First-principles data

Task: estimate the SOGGA result for CoNiAg2 (P-6m2, #187).
Answer: mean density of states in a window of roughly ±0.2 eV centred on EF 1.083 states/eV per atom, degree of spin polarisation around EF -61.16 % and highest spin magnetic moment among all atomic sites 1.792 μ_B

Q: What does TASK give for CsTlF2 (Amm2, #38) (cell parameters taken from RbTlF2)?
A: The theoretical VBM–CBM gap is 5.06 eV.

Task: estimate the LDA result for Re5Fe (Cmmm, #65).
Answer: mean density of states in a window of roughly ±0.2 eV centred on EF 1.009 states/eV per atom, degree of spin polarisation around EF -4.90 % and highest spin magnetic moment among all atomic sites 1.000 μ_B

Q: What does HSE06 give for Ga6AlPSb6 (Imm2, #44) (biaxially strained by -1% in the (001) plane)?
A: The electron effective mass is 0.07 m_0.

Task: estimate the PBEsol result for La2Pt3Ag3 (Amm2, #38) (cell parameters taken from La2Pt3Hg3).
Answer: mean density of states in a window of roughly ±0.2 eV centred on EF 0.505 states/eV per atom

Q: What does PET-OMat-S (machine-learned potential) give for Ba2IrCuO6 (Fm-3m)?
A: The lowest Γ-point phonon frequency excluding acoustic modes (imaginary reported as negative) is 69.96 cm⁻¹.

Q: What does HSE06 give for Zr3Co4Ge2Si2 (Immm, #71)?
A: The ΔEf is -0.62 eV/atom.

Q: What does r2SCAN give for Au3In (I4/mmm)?
A: The mean density of states in a window of roughly ±0.2 eV centred on EF is 0.296 states/eV per atom and the mean magnitude of the group velocity on the Fermi surface is 11.57 10⁵ m/s.

Q: What does SevenNet-0 (machine-learned potential) give for W4CuAgGa2 (Pm, #6) (biaxially strained by -1.5% in the (001) plane) (remark: doubtful: it relaxed to a cell whose proportions differ from the given one's by over 8%)?
A: The ΔE vs. the undeformed cell is 5.921 meV per atom and the average in-plane stress (σxx + σyy)/2 (tensile > 0) is -4.180 GPa.

Task: estimate the PBEsol result for AgZn2GaS4 (Ama2, #40).
Answer: electron effective mass 0.13 m_0

Q: What does MACE-MPA-0 (machine-learned potential) give for CsRbAgP (P21/m, #11)?
A: The cell volume per atom is 33.6 A^3/atom.

Q: What does LDA give for CClN (I4mm)?
A: The electron effective mass is 1.03 m_0.

Task: estimate the PBEsol result for Rb2CsNbO4 (I-42m) (+1.5% shear strain between [001] and [100]).
Answer: theoretical VBM–CBM gap 3.48 eV

Task: estimate the r2SCAN+D4 result for CsBaP (P4/nmm, #129) (remark: doubtful).
Answer: hole conductivity effective mass (directional harmonic mean) 1.121 m_0

Task: estimate the HSEsol result for WAl3 (I4/mmm, #139).
Answer: theoretical VBM–CBM gap 0.00 eV

Task: estimate the rigid-ion Morse (force field) result for rutile-type ZrO2 (P42/mnm).
Answer: energy per atom referenced to the Pbcn structure -18.10 meV per atom

Task: estimate the PET-OMat-S (machine-learned potential) result for InMgSb (R3m) (-3.6% biaxial strain in the (0001) plane).
Answer: ΔE vs. the undeformed cell 10.80 meV per atom and average in-plane stress (σxx + σyy)/2 (tensile > 0) -1.701 GPa

Task: estimate the PBE0 result for rock-salt calcia (under uniaxial strain of -1.2% in the [110] direction).
Answer: theoretical VBM–CBM gap 6.00 eV
As measured, unstrained CaO (Fm-3m) has a band gap of 7.0 eV.

Task: estimate the HSE06 result for GaAlB2As4 (Ima2, #46).
Answer: configurational energy (Amm2 ordering taken as zero) 18.48 meV per atom

Q: What does LDA give for Pd7Cd (Fm-3m) (+2.4% biaxial strain in the (110) plane, other dimensions held)?
A: The mean density of states in a window of roughly ±0.2 eV centred on EF is 1.553 states/eV per atom.

Task: estimate the PET-OMAD-S+D3(BJ) (machine-learned potential) result for In3PAs2 (Imm2, #44) (biaxially strained by +1.6% in the (001) plane).
Answer: cell volume per atom 26.7 A^3/atom

Q: What does HSE06 give for V2Fe (P-3m1)?
A: The theoretical VBM–CBM gap is 0.00 eV.

Q: What does PET-OMat-S (machine-learned potential) give for Cu2SiSe3 (Cc, #9) (biaxially strained by +3% in the (100) plane)?
A: The cell volume per atom is 22.2 A^3/atom.

Task: estimate the LAK result for In2B3N5 (I-4m2) (at 8 GPa).
Answer: electron effective mass 0.27 m_0

Task: estimate the PBEsol result for Ge6S5 (C2/m, #12).
Answer: ΔEf -0.12 eV/atom

Q: What does evGW0@PBEsol give for Ge2H12B2N2 (P21/c, #14) (at 3 GPa)?
A: The theoretical VBM–CBM gap is 5.58 eV.

Q: What does PBEsol give for Cu2AuSn (P4/mmm, #123)?
A: The ΔEf is -0.03 eV/atom.

Task: estimate the r2SCAN result for TiWNiCu (Pm).
Answer: mean density of states in a window of roughly ±0.2 eV centred on EF 0.618 states/eV per atom

Q: What does r2SCAN give for Nb11V (Cmmm)?
A: The calculated density is 8.409 g/cm³, the mean nearest-neighbour (NN) spacing is 2.804 Å, the unit cell dimension a is 4.650 Å, the unit-cell parameter b is 13.90 Å, the unit-cell parameter c is 6.556 Å and the mean distance between the vanadium site and the 8 closest atoms is 2.812 Å.

Q: What does mBJ give for Li5HF4 (R-3m, #166) (+4.5% biaxial strain parallel to (0001), zero out-of-plane strain)?
A: The electron effective mass is 0.98 m_0.

Task: estimate the HSE06 result for AgCdPS4 (I-4).
Answer: electron effective mass 0.28 m_0

Q: What does PBEsol give for CaEu2Al6Ge6 (P-31m, #162) (biaxially strained by -3% in the (0001) plane)?
A: The cell volume per atom is 20.5 A^3/atom.